Computed values

orthorhombic Mn2Fe2PdNi3 (space group #47), ε_[010] = +0.75%, uniaxial; DFT-PBE; calculated band gap 0.00 eV